First-principles data

ZnRh3 in P-6m2 by AM05 => formation enthalpy -0.09 eV atom⁻¹